First-principles data

r2SCAN gives Ga2ZnLi4 (space group R3m, rhombohedral) a theoretical Eg of 0.00 eV.

r²SCAN+rVV10 gives Li8Cu3HgGe4 (space group P-43m) a shear modulus of 43 GPa and a modulus of elasticity in tension of 105 GPa.

In experiments on CaTe (Fm-3m), the formation enthalpy is -272.1 kJ/mol. r²SCAN+rVV10 gives rock-salt calcium telluride an enthalpy of formation of -1.93 eV atom⁻¹.

r²SCAN+rVV10 gives AlLiP2Se6(0001) surface (space group P-31c, trigonal) an IP of 6.22 eV.

derived from AMSET without the carriers' screening of phonons (r²SCAN's bands fitted to HSE06's, with spin-orbit coupling), and from the phonons' Boltzmann equation (r²SCAN+rVV10) predicts that SnZnHgTe4 (space group P-421m, tetragonal) (temperature: 300) has a dimensionless figure of merit at 600 K, optimised over electron concentration, with the phonon thermal conductivity scaled from 300 K of 1.10.

r²SCAN+rVV10 gives Zr3SeS5 (space group Pnma, orthorhombic) a ρ of 4.05 g/cm^3, a formation energy with respect to competing phases of 14 meV per atom and a cohesive energy of the solid of 5.75 eV atom⁻¹.

r2SCAN gives InPt2Fe6LaSb24 (space group R-3, rhombohedral) a ρ of 8.30 g/cm^3, a formation energy with respect to competing phases of 44 meV per atom and a cohesive energy of the solid of 3.30 eV atom⁻¹.

r2SCAN predicts that BiCdO3 (space group R3) has a cell volume per atom of 14.5 Å3/atom.

r2SCAN predicts that MgWSiO6 (space group P312) (temperature: 300, grain: 20) has a κL along the highest-κ direction at 300 K (r2SCAN, BTE) of 22.09 W/m·K, a direction-averaged phonon thermal conductivity of the isotopically pure crystal at 300 K from the Boltzmann transport equation with r2SCAN of 18.43 W/m·K, a Γ_4ph/Γ_total of heat-carrying phonons at 300 K (r2SCAN, BTE) of 1.9 %, a r2SCAN BTE mean free path Λ50 at 50% thermal conductivity accumulation at 300 K of 68.8 nm, a r2SCAN phonon thermal conductivity in the a direction at 300 K from Boltzmann transport theory of 16.27 W/m·K and a κ_lat,b (300 K, BTE, r2SCAN) of 16.27 W/m·K.

r²SCANh predicts that Ca7(CN2)3F8 (space group C2/m) has an enthalpy of formation of -2.62 eV atom⁻¹.

r2SCAN predicts that GeRe2O6 (space group Pbcn) has a largest site-resolved magnetic moment of 0.46 μ_B, a saturation magnetisation μ_0M_s of 0.00 T and a lowest energy among non-FM spin configurations, referenced to FM of -67 meV per magnetic atom.

r²SCAN+U predicts that CoTaRe2O5 (space group Pm) has a ρ of 11.36 g/cm^3, a formation energy with respect to competing phases of 490 meV per atom and a density of states at the Fermi level of 0.29 per eV per atom.

r²SCAN+rVV10 predicts that CsSrH3 (space group Pm-3m) has a bulk modulus of 22 GPa.

r2SCAN gives IrAc4CSeI (space group P3m1, trigonal) a cell volume per atom of 31.7 Å3/atom.

r2SCAN predicts that Ag2CaS2(01-12) surface (space group P-3m1, trigonal) has an E_surf of 0.50 J m⁻².

r2SCAN gives ZrSc2N3 (space group P-3m1, trigonal) a magnetic moment per atom of 0.00 μB per atom.

the Bethe-Salpeter equation (on r²SCAN's bands) gives β-TeO2 (space group Pbca) a BSE binding energy of the lowest singlet exciton of 0.229 eV, an energy of the first bright exciton relative to the lowest singlet exciton of 218 meV, an energy of the first non-dark singlet exciton relative to the lowest singlet of 218 meV and an energy of the lowest singlet exciton relative to the lowest triplet of 69.4 meV.

r2SCAN predicts that PtRhHf2 (space group Cmcm, orthorhombic) has an enthalpy of formation of -1.08 eV atom⁻¹.

r2SCAN predicts that LiSiAsTe (space group Pca21, orthorhombic) has a cell volume per atom of 25.2 Å3/atom.

r2SCAN predicts that CdBeSi2P4(103) surface (space group I-4, tetragonal) (remark: may be polar) has an E_surf of 0.99 J m⁻².

r2SCAN gives LaTaO4 (lanthanum tantalate) (space group P21/c, monoclinic) a shear modulus of 66 GPa and a modulus of elasticity in tension of 172 GPa.

HSE06 gives SrB2O4 (strontium metaborate) (space group R-3c, rhombohedral) a theoretical minimum vertical gap between the valence and conduction bands of 6.96 eV.

r2SCAN gives Hf4V3C3Cl8 (space group P-3m1) a ρ of 5.86 g/cm^3, a cohesive energy of the solid of 5.58 eV atom⁻¹ and a density of states at the Fermi level of 0.076 per eV per atom.

r2SCAN gives Ti7Si4N13 (space group R-3m, rhombohedral) a transparency bandwidth above the lowest plasmon energy of 0.13 eV, a width of the energy window where the principal components of Re ε differ in sign of 0.20 eV, a CIELAB chroma of 10, a CIE 1976 lightness (L*) of 49, an a* of -8 and a b* of -6.